{"formula": "the second transition state in the aqueous cleavage of the Si-O bond of Si(CH3)(OH)2-OSiH3 (a cluster model of a low-k organosilicate) by F⁻", "case": "1 further explicit water, etchant at 1 mol/L, associative path; at this point: Si-O breaks", "xc": "ωB97M-V/SMD//B3LYP-D4", "Si-O Wiberg bond order (bond to the leaving group)": 0.16, "intrinsic atomic orbital charge on the central Si [e]": 1.87, "intrinsic atomic orbital charge on the leaving O [e]": -1.07}
{"formula": "fourth intermediate in the aqueous cleavage of the Si-O bond of SiF3-OSi(OH)3 (a cluster model of SiO2) by H3PO4", "case": "4 further explicit waters, etchant at 1 mol/L, associative path; at this point: adduct", "xc": "ωB97M-V/SMD//B3LYP-D4", "Si-O Wiberg bond order (bond to the leaving group)": 0.32, "intrinsic atomic orbital charge on the central Si [e]": 1.96, "intrinsic atomic orbital charge on the leaving O [e]": -0.84}
{"formula": "the third transition state in the aqueous cleavage of the Si-O bond of Si(OH)2F-OSiH3 (a cluster model of SiO2) by H3PO4", "case": "1 further explicit water, etchant at 1 mol/L, associative path; at this point: Si-O breaks", "xc": "ωB97M-V/SMD//B3LYP-D4", "Si-O Wiberg bond order (bond to the leaving group)": 0.21, "intrinsic atomic orbital charge on the central Si [e]": 1.97, "intrinsic atomic orbital charge on the leaving O [e]": -0.87}
{"formula": "intermediate IM2 in the Si-O bond-breaking reaction of HF₂⁻(aq) with the SiO₂ model cluster SiF₃-OSiH₃", "case": "6 further explicit waters, etchant at 1 mol/L, associative path; at this point: adduct", "xc": "ωB97M-V/SMD//B3LYP-D4", "Si-O Wiberg bond order (bond to the leaving group)": 0.50, "intrinsic atomic orbital charge on the central Si [e]": 1.98, "intrinsic atomic orbital charge on the leaving O [e]": -0.99}
{"formula": "third intermediate in the aqueous cleavage of the Si-O bond of Si(OSiH3)F2-OSiH3 (a cluster model of SiO2) by acid hydrolysis with H3O⁺", "case": "1 further explicit water, etchant at 1 mol/L, associative path; at this point: adduct", "xc": "ωB97M-V/SMD//B3LYP-D4", "Si-O Wiberg bond order (bond to the leaving group)": 0.73, "intrinsic atomic orbital charge on the central Si [e]": 2.03, "intrinsic atomic orbital charge on the leaving O [e]": -1.02}
{"formula": "the first transition state in the aqueous cleavage of the Si-O bond of SiF3-OSiH3 (a cluster model of SiO2) by H3PO4", "case": "1 further explicit water, etchant at 1 mol/L, associative path; at this point: Si-O forms", "xc": "ωB97M-V/SMD//B3LYP-D4", "Si-O Wiberg bond order (bond to the leaving group)": 0.77, "intrinsic atomic orbital charge on the central Si [e]": 2.07, "intrinsic atomic orbital charge on the leaving O [e]": -1.02, "Si-O Wiberg bond order (forming bond)": 0.22}
{"formula": "transition state 2 for aqueous-phase rupture of the Si–O bond by H₂O in a SiF₃-OSi(OH)₃ cluster representing SiO₂", "case": "2 further explicit waters, in pure water, associative path; at this point: H transfer", "xc": "ωB97M-V/SMD//B3LYP-D4", "Si-O Wiberg bond order (bond to the leaving group)": 0.66, "intrinsic atomic orbital charge on the central Si [e]": 2.02, "intrinsic atomic orbital charge on the leaving O [e]": -1.03}
{"formula": "transition state of the first step in aqueous-phase Si-O cleavage of the SiO₂ model compound Si(OH)₃-OSi(OH)₂F by H2O", "case": "3 further explicit waters, in pure water, associative path; at this point: Si-O forms", "xc": "ωB97M-V/SMD//B3LYP-D4", "Si-O Wiberg bond order (bond to the leaving group)": 0.68, "intrinsic atomic orbital charge on the central Si [e]": 1.91, "intrinsic atomic orbital charge on the leaving O [e]": -1.02, "Si-O Wiberg bond order (forming bond)": 0.23}
{"formula": "TS1 of Si(OH)₂F-OSi(OH)₃ + H2O (Si–O scission, HF-assisted, aqueous, SiO₂ cluster model)", "case": "3 further explicit waters, etchant at 1 mol/L, associative path; at this point: Si-O forms and H transfer", "xc": "ωB97M-V/SMD//B3LYP-D4", "Si-O Wiberg bond order (bond to the leaving group)": 0.67, "intrinsic atomic orbital charge on the central Si [e]": 1.93, "intrinsic atomic orbital charge on the leaving O [e]": -1.02, "Si-O Wiberg bond order (forming bond)": 0.43}
{"formula": "second intermediate in the aqueous cleavage of the Si-O bond of SiF3-OAl(OH)3⁻ (a cluster model of a silicate of Al) by HF2⁻", "case": "3 further explicit waters, etchant at 1 mol/L, associative path; at this point: adduct", "xc": "ωB97M-V/SMD//B3LYP-D4", "remark": "continuum solvation is poor at so high a charge", "Si-O Wiberg bond order (bond to the leaving group)": 0.45, "intrinsic atomic orbital charge on the central Si [e]": 1.99, "intrinsic atomic orbital charge on the leaving O [e]": -0.87}